DFT results

SiO2 [#152] (α-quartz type, under purely uniaxial tensile stress along [10-11]) was studied in RPBE (remark: the indices depend on the axes' setting, which may be turned 180° about c from the usual one), where its true stress σ at a tensile strain of 12.5% equals 19.7 GPa, its true stress σ at a tensile strain of 15% equals 24.5 GPa, its true stress σ at a tensile strain of 17.5% equals 29.2 GPa, its true stress σ at a tensile strain of 20% equals 33.6 GPa, its true stress σ at a tensile strain of 22.5% equals 37.4 GPa and its true stress σ at a tensile strain of 25% equals 40.4 GPa.

Within r2SCAN, an In atom (with a share of the trapped electrons; neighbours O at 2.10, 2.11, 2.17 and 2.18 Å; nearest metal In at 2.86 Å; 2.38 Å from the defect) at an O vacancy holding one H (charge -1; as H on metal; the missing O was bonded to 2 In and 1 Ga; nearest metals In at 1.8 Å, Ga at 2.1 Å, In at 2.4 Å, In at 3.5 Å and Ga at 3.5 Å) in InGaZnO4 quenched into the amorphous state at 270 K ps⁻¹ (remark: a learned potential made the glass; it may ionize in a larger cell; metals trap two of the electrons, and in HSE06 such forms are almost never as stable as charge +1) is found to have a change in atomic-sphere s occupancy Δns (same atom, with the defect minus without) of 0.07.

SiMe3(NMe2) adsorbed on hydroxylated monoclinic HfO2(-111), with 2.3 terminal OH, 2.3 bridging OH and 2.3 H2O per nm² (0.76 intact molecules per nm²) was studied in r2SCAN+rVV10, where its Bader net charge on the adsorbed molecule or its fragments equals 0.07 e and its adsorbate-induced shift of the vacuum level equals -0.63 eV.

Within PBEsol, the point defect v_Ru in hcp Ru [#194] (ground-state configuration along the migration path) (remark: this method missed its lab check) is found to have a relaxation volume ΔV_rel of -4.1 Å³.